DFT results

Q: What does HSE06+D3 give for Hf<sub>3</sub>S<sub>4</sub>Se<sub>2</sub> (P31m, #157)?
A: The lattice parameter a is 6.331 Å, the unit-cell edge length c is 6.154 Å, the crystal density is 6.387 g/cm^3, the mean nearest-neighbour (NN) spacing is 2.559 Å and the mean interlayer spacing ⟨d⟩ is 6.154 Å.

Q: What does DFT-r2SCAN give for Ti<sub>Hf</sub> in ordered Hf<sub>0.5</sub>Zr<sub>0.5</sub>Zn<sub>2</sub> (F-43m, #216) (substitution level 1/4)?
A: The lattice parameter a is 7.297 Å, the mean dopant-site bond length (CN = 16) is 3.045 Å and the lattice volume change on a per-atom basis is -0.637 %.

Task: estimate the DFT-r2SCAN result for Co<sub>Be</sub> in zinc-blende BeTe (substitution level 1/16).
Answer: total spin magnetic moment of the cell 3 μB and maximum local spin moment 2.332 μB

Q: What does DFT-r2SCAN give for the (110) NbW<sub>2</sub>Ge<sub>2</sub>Si<sub>4</sub> surface (I4mm, #107) (d<sub>slab</sub> = 9.2 Å)?
A: The mean nearest-neighbour (NN) spacing is 2.567 Å, the film thickness (nucleus to nucleus) is 7.320 Å and the min. internuclear distance is 2.448 Å.

Q: What does DFT-r2SCAN give for the (10-10) CoNi<sub>2</sub>Ga<sub>6</sub> surface (P-3m1, #164) (d<sub>slab</sub> = 3.5 Å)?
A: The surface energy σ is 1.47 J/m2.

Measurements on undoped Cu2ZnGeS4 (stannite, I-42m) find a band gap of 2.25 eV (300 K, direct).
Q: What does WC give for Bi on the Cu site in stannite CZGS (I-42m) (sublattice concentration 1/10)?
A: The computed maximum bandgap in the neighbourhood of the Fermi energy is 0.359 eV and the computed energy separation between the highest filled and lowest empty states is 0.000 eV.

Q: What does DFT-HSE06 give for a slab cut parallel to the (001) plane of CoNi<sub>2</sub> (ca. 10 Å thick, outermost nickel exchanged for ruthenium)?
A: The magnetization M is 1.39 μB/atom.

Q: What does r2SCAN+SOC give for the (001) surface of ScPd4Au5 (P-1) (12.1 Å film)?
A: The work function Φ is 4.96 eV.

Task: estimate the DFT-PBEsol result for CoTeO<sub>3</sub> (Pnma, #62) (remark: not the ground state).
Answer: magnetization M 0.60 μB/atom

Task: estimate the DFT-PBEsol result for PtCu<sub>3</sub> (I4/mmm, #139).
Answer: near-Fermi-level density of states (DOS, window half-width ≈ 0.2 eV) 0.340 states/eV per atom and Fermi velocity averaged over the Fermi surface 7.169 10⁵ m/s

Task: estimate the DFT-HSE06 result for the (11-20) PtNi<sub>3</sub> surface (R-3m, #166) (d<sub>slab</sub> = 7.8 Å).
Answer: magnetization M 0.79 μB/atom

Task: estimate the DFT-r2SCAN result for a neutral Li vacancy in NaLiSiH6 (P312) (72-atom cell, from the pure elements).
Answer: energy of formation 3.70 eV

Task: estimate the DFT-r2SCAN result for V<sub>Pd</sub><sup>×</sup> (site 1 of 4) in Ta<sub>2</sub>CrPd<sub>9</sub> (P4/mmm, #123) (supercell of 24 atoms).
Answer: near-Fermi-level density of states (DOS, window half-width ≈ 0.4 eV) 0.448 states/eV per atom, spin polarisation in the vicinity of the Fermi level 42.83 %, total spin magnetic moment of the cell 8.804 μB and maximum local spin moment 3.936 μB

Q: What does DFT-PBEsol give for Sc substituting for Sr in SrCaZn2Sn2 (P3m1) (1 in 4)?
A: The near-Fermi-level density of states (DOS, window half-width ≈ 0.4 eV) is 0.284 states/eV per atom.

Q: What does DFT (LDA) give for In<sub>Sn</sub> in Sr<sub>2</sub>SnI<sub>6</sub> (R-3m, #166) (substitution level 1/4) (remark: doubtful: it includes the strain energy of another functional's geometry)?
A: The ΔE<sub>sub</sub> is 0.45 eV.

Task: estimate the DFT-HSE06 result for V<sub>Be</sub><sup>×</sup> in BeCdSSe (P3m1, #156) (36-atom supercell, elemental reference states) (remark: doubtful: it includes the strain energy of another functional's geometry).
Answer: energy of formation 2.78 eV